Simulation summary

Compound; System; Functional; Remark; Result
gas-phase reaction between SiCl4 and SiF2 yielding the insertion product SiCl3SiClF2; -; ωB97X-D3(BJ); -; "length of the first reactant's silicon–chlorine bond undergoing reaction 2.02 Å; Mayer bond order of the reacting Si-Cl bond in the first reactant 1.25; Hirshfeld atomic charge on silicon in reactant 1 0.34 e"
second transition state in the aqueous cleavage of the Si-Cl bond of SiCl(OH)2-Cl by F⁻; "3 further explicit waters, etchant at 1 mol/L, associative path; at this point: Si-Cl breaks"; B3LYP-D4/C-PCM; -; "distance between the central Si and the leaving Cl 2.571 Å; abs(ν_imag) 118 cm⁻¹"
reaction SiCl4(g) + SiH2Cl2(g) → SiHCl2SiCl3(g) + HCl(g); -; ωB97X-D3(BJ); -; "length of the first reactant's silicon–chlorine bond undergoing reaction 2.02 Å; Mayer bond order of the reacting Si-Cl bond in the first reactant 1.25; Hirshfeld atomic charge on silicon in reactant 1 0.34 e; reacting H-Si bond distance in reactant 2 1.47 Å; Mayer bond order of the reacting H-Si bond in the second reactant 0.94"
the second transition state in the aqueous cleavage of the Si-Cl bond of SiCl3-Cl by F⁻; "3 further explicit waters, etchant at 1 mol/L, associative path; at this point: Si-Cl breaks"; B3LYP-D4/C-PCM; -; "distance between the central Si and the leaving Cl 2.779 Å; abs(ν_imag) 146 cm⁻¹"
the gas-phase oxidative addition RhCp + SiH2Cl2 → Rh(SiH2Cl)CpCl; -; ωB97X-D3(BJ); -; "r_Si–Cl (broken bond, product geometry) 2.92 Å; Mayer bond order (MBO) of the cleaved Si–Cl bond in the product 0.11; length of the newly formed Rh–Si bond in the product 2.31 Å; MBO of the newly formed Rh–Si bond in the product 0.90; length of the newly formed Rh–Cl bond in the product 2.26 Å; MBO of the newly formed Rh–Cl bond in the product 0.84"
VCl4 + SiH3 → VCl3 + SiH3Cl (abstraction, gas phase); -; ωB97X-D3(BJ); -; "interatomic distance R(Si-Cl) of the newly created bond in the second product 2.05 Å; Mayer bond order of the new Si-Cl bond in the second product 1.13; Hirshfeld charge at the Si center of the second product 0.34 e"
post-reactive complex for Al(CH3)2Cl + Si2H6 → AlH(CH3)2 + SiH3SiH2Cl (ligand exchange, gas phase); total electron spin 0; ωB97X-D3(BJ); -; "d(Si–Cl) for the bond formed by the reaction 2.12 Å; MBO of the Si–Cl bond that forms in the reaction 0.93"
gaseous SiClBrI; name: bromochloroiodosilyl radical; ωB97X-D3(BJ); -; "R_Si–Cl 2.043 Å; R_Si–Br 2.204 Å; R_Si–I 2.410 Å; bromine–silicon–chlorine angle 109 °; bromine–silicon–iodine angle 110 °; chlorine–silicon–iodine angle 110 °"
the transition state of the gas-phase reaction SiCl(CH3)3 + B(OH)(OSiH3)2 → Si(CH3)3(OB(OSiH3)2) + HCl; "singlet path; second reactant: a molecular model of boron's hydroxyl; surface modeled: silica"; ωB97X-D3(BJ); -; "length of the breaking Si–Cl bond 2.41 Å; Mayer bond order for the Si-Cl bond being cleaved 0.65; length of the breaking H–O bond 0.99 Å; Mayer bond order for the H-O bond being cleaved 0.78; Si-O distance (forming bond) 2.12 Å; Mayer bond index for the forming Si-O bond 0.40"
complexed product pair [SiCl2(NH2)(CH2CH2CH3)···SiCl(NH2)3] from the reaction of SiCl3(CH2CH2CH3) with Si(NH2)4 in the gas phase; "singlet; second reactant: a molecular model of an amino group; surface modeled: silicon nitride"; ωB97X-D3(BJ); -; "d(Si–Cl) for the bond formed by the reaction 2.07 Å; MBO of the Si–Cl bond that forms in the reaction 1.08"
second transition state in the aqueous cleavage of the Si-Cl bond of Si(SiH3)3-Cl (a cluster model of silicon after a halogen's etch) by water (helped by H3PO4); "3 further explicit waters, etchant at 1 mol/L, associative path; at this point: Si-Cl breaks and H transfer"; B3LYP-D4/C-PCM; -; "distance between the central Si and the leaving Cl 2.826 Å; abs(ν_imag) 560 cm⁻¹"
transition state for SiCl3(CH2CH2CH3) + Si(OH)(CH3)(OSiH3)2 → Si(CH3)(OSiH3)2(OSiCl2(CH2CH2CH3)) + HCl in the gas phase; "singlet path; second reactant: a molecular model of a silanol beside a methyl; surface modeled: a low-k organosilicate"; ωB97X-D3(BJ); -; "length of the breaking Si–Cl bond 2.53 Å; Mayer bond order for the Si-Cl bond being cleaved 0.55; length of the breaking H–O bond 1.05 Å; Mayer bond order for the H-O bond being cleaved 0.65; Si-O distance (forming bond) 1.75 Å; Mayer bond index for the forming Si-O bond 0.87"
transition state of the gas-phase reaction HfCpCl3 + SiH(NH2)3 → HfHCpCl2 + SiCl(NH2)3; "singlet path; second reactant: a molecular model of a hydride on nitride; surface modeled: silicon nitride"; ωB97X-D3(BJ); another of the model's groups binds in the highest saddle, which may lie too low; "Si-Cl distance (forming bond) 2.12 Å; Mayer bond index for the forming Si-Cl bond 0.93"
transition state of the gas-phase silylation Ni(tmeda)Cl2 + Si2H6 → Ni(tmeda)(SiH3)Cl + SiH3Cl; "singlet path; tmeda: tetramethylethylenediamine"; ωB97X-D3(BJ); -; "Si-Cl distance (forming bond) 2.11 Å; Mayer bond index for the forming Si-Cl bond 0.92"
transition structure for Ir(CH2CHCH2)(SiH2Cl)Cl(CO)2 formation from Ir(CH2CHCH2)(CO)2 and SiH2Cl2 by gas-phase oxidative addition; singlet-state reaction; ωB97X-D3(BJ); -; "length of the breaking Si–Cl bond 2.18 Å; Mayer bond order for the Si-Cl bond being cleaved 0.89; Ir-Si distance (forming bond) 2.66 Å; Mayer bond index for the forming Ir-Si bond 0.42; Ir-Cl distance (forming bond) 2.57 Å; Mayer bond index for the forming Ir-Cl bond 0.28"
intermediate of the gas-phase reaction HCl + Si(NH2)4 → NH3 + SiCl(NH2)3; "singlet, whose only reacting bonds are the old Si-N and the new H-N; second reactant: a molecular model of an amino group; surface modeled: silicon nitride"; ωB97X-D3(BJ); -; "d(Si–Cl) for the bond formed by the reaction 3.40 Å; MBO of the Si–Cl bond that forms in the reaction 0.11"
gas-phase reaction SiCl3(CH2CH2CH3) + SiH(OSiH3)3 → Si(OSiH3)3(SiCl2(CH2CH2CH3)) + HCl; "second reactant: a molecular model of a hydride; surface modeled: silica"; ωB97X-D3(BJ); -; "length of the first reactant's silicon–chlorine bond undergoing reaction 2.04 Å; Mayer bond order of the reacting Si-Cl bond in the first reactant 1.20; Hirshfeld atomic charge on silicon in reactant 1 0.36 e; reacting H-Si bond distance in reactant 2 1.47 Å; Mayer bond order of the reacting H-Si bond in the second reactant 0.97"
the transition state of the gas-phase protolysis SiH2Cl2 + (CH3)2NNH2 → SiH2ClNHN(CH3)2 + HCl; singlet path; ωB97X-D3(BJ); -; "length of the breaking Si–Cl bond 3.04 Å; Mayer bond order for the Si-Cl bond being cleaved 0.20; length of the breaking H–N bond 1.16 Å; Mayer bond order for the H-N bond being cleaved 0.59; Si-N distance (forming bond) 1.82 Å; Mayer bond index for the forming Si-N bond 0.89"
post-reactive complex for ReCl5 + Si2H6 → ReHCl4 + SiH3SiH2Cl (ligand exchange, gas phase); on the triplet surface; ωB97X-D3(BJ); -; "d(Si–Cl) for the bond formed by the reaction 2.06 Å; MBO of the Si–Cl bond that forms in the reaction 1.17"
intermediate minimum on the potential energy surface for the gas-phase ligand exchange ScCl3 + SiH2Cl2 → ScHCl2 + SiHCl3; singlet spin state, old bonds retained alongside the new; ωB97X-D3(BJ); -; "d(Si–Cl) for the bond formed by the reaction 2.19 Å; MBO of the Si–Cl bond that forms in the reaction 0.83"
gas-phase oxidative addition Rh(EtCp) + SiH2Cl2 → Rh(SiH2Cl)(EtCp)Cl; -; ωB97X-D3(BJ); -; "r_Si–Cl (broken bond, product geometry) 2.92 Å; Mayer bond order (MBO) of the cleaved Si–Cl bond in the product 0.11; length of the newly formed Rh–Si bond in the product 2.31 Å; MBO of the newly formed Rh–Si bond in the product 0.90; length of the newly formed Rh–Cl bond in the product 2.27 Å; MBO of the newly formed Rh–Cl bond in the product 0.83"
gas-phase reaction between RuO4 and SiH2Cl2 yielding the addition product RuO3(SiH2ClO)Cl; -; ωB97X-D3(BJ); a species has a lower, rearranged form; "r_Si–Cl (broken bond, product geometry) 5.38 Å; Mayer bond order (MBO) of the cleaved Si–Cl bond in the product 0.00; length of the newly formed Ru–Cl bond in the product 2.35 Å; MBO of the newly formed Ru–Cl bond in the product 0.97; length of the newly formed Si–O bond in the product 1.64 Å; MBO of the newly formed Si–O bond in the product 1.11"
second transition state in the aqueous cleavage of the Si-Cl bond of SiH2(SiH3)-Cl (a cluster model of silicon after a halogen's etch) by acid hydrolysis with H3O⁺; "3 further explicit waters, etchant at 1 mol/L, associative path; at this point: Si-Cl breaks and H transfer"; B3LYP-D4/C-PCM; -; "distance between the central Si and the leaving Cl 2.888 Å; abs(ν_imag) 538 cm⁻¹"
transition state for SiCl(CH3)3 + Si(OOH)(OSiH3)3 → Si(CH3)3(OOSi(OSiH3)3) + HCl in the gas phase; "singlet path; second reactant: a molecular model of a hydroperoxide; surface modeled: silica"; ωB97X-D3(BJ); -; "length of the breaking Si–Cl bond 2.44 Å; Mayer bond order for the Si-Cl bond being cleaved 0.64; length of the breaking H–O bond 1.00 Å; Mayer bond order for the H-O bond being cleaved 0.82; Si-O distance (forming bond) 2.06 Å; Mayer bond index for the forming Si-O bond 0.44"
reactant complex of the gas-phase reaction HfCpCl3 + Si(NH2)4 → Hf(NH2)CpCl2 + SiCl(NH2)3; "singlet; second reactant: a molecular model of an amino group; surface modeled: silicon nitride"; ωB97X-D3(BJ); -; "d(Si–Cl) for the bond formed by the reaction 3.34 Å; MBO of the Si–Cl bond that forms in the reaction 0.05"
transition state for the gas-phase ligand-exchange reaction PtCl2(CO)2 + SiH2I2 → PtClI(CO)2 + SiH2ClI; singlet-state reaction; ωB97X-D3(BJ); -; "Si-Cl distance (forming bond) 2.50 Å; Mayer bond index for the forming Si-Cl bond 0.50"
gas-phase reaction SiHCl3 + HCOOH → SiHCl2OCHO + HCl; -; ωB97X-D3(BJ); -; "length of the first reactant's silicon–chlorine bond undergoing reaction 2.03 Å; Mayer bond order of the reacting Si-Cl bond in the first reactant 1.22; Hirshfeld atomic charge on silicon in reactant 1 0.35 e; reacting H-O bond distance in reactant 2 0.97 Å; Mayer bond order of the reacting H-O bond in the second reactant 0.95"
intermediate in the gas-phase reaction RhCl(CO)2 + Si2Cl6 → Rh(SiCl3)(CO)2 + SiCl4; singlet, with only the breaking Rh–Cl and forming Rh–Si bonds present among the reacting bonds; ωB97X-D3(BJ); -; "d(Si–Cl) for the bond formed by the reaction 3.15 Å; MBO of the Si–Cl bond that forms in the reaction 0.00"
transition structure for the gas-phase conversion of SiCl3(CH2CH2CH3) and Si(CH3)(OSiH3)3 into SiCl2(CH3)(CH2CH2CH3) and SiCl(OSiH3)3; "singlet path; second reactant: a molecular model of a methyl; surface modeled: a low-k organosilicate"; ωB97X-D3(BJ); -; "Si-Cl distance (forming bond) 2.60 Å; Mayer bond index for the forming Si-Cl bond 0.43"
gas-phase silylation TS for YCl3 + Si2H6 → Y(SiH3)Cl2 + SiH3Cl; singlet-state reaction; ωB97X-D3(BJ); -; "Si-Cl distance (forming bond) 2.22 Å; Mayer bond index for the forming Si-Cl bond 0.77"
the gas-phase oxidative addition Ir(C2H4)Cp + SiH2Cl2 → Ir(SiH2Cl)(C2H4)CpCl; -; ωB97X-D3(BJ); -; "r_Si–Cl (broken bond, product geometry) 2.82 Å; Mayer bond order (MBO) of the cleaved Si–Cl bond in the product 0.18; length of the newly formed Ir–Si bond in the product 2.33 Å; MBO of the newly formed Ir–Si bond in the product 0.81; length of the newly formed Ir–Cl bond in the product 2.35 Å; MBO of the newly formed Ir–Cl bond in the product 0.74"
gas-phase SiH2Cl2 activation by Ru(CO)4 through oxidative addition to yield Ru(SiH2Cl)Cl(CO)4; -; ωB97X-D3(BJ); -; "r_Si–Cl (broken bond, product geometry) 2.99 Å; Mayer bond order (MBO) of the cleaved Si–Cl bond in the product 0.08; length of the newly formed Ru–Si bond in the product 2.41 Å; MBO of the newly formed Ru–Si bond in the product 0.76; length of the newly formed Ru–Cl bond in the product 2.40 Å; MBO of the newly formed Ru–Cl bond in the product 0.89"